Calculated properties

At the r2SCAN+rVV10 on rescaled PBEsol geometries level, the ledge along [010] on the (100)-oriented surface of Pt (platinum) (space group Fm-3m) (1 ML high, unreconstructed) (remark: this method missed its lab check; not converged with the slab's thickness or the k-mesh; sensitive to numerical error, as the lowest step costs so little) shows an edge energy per length divided by that of the step parallel to [011] of 4.31.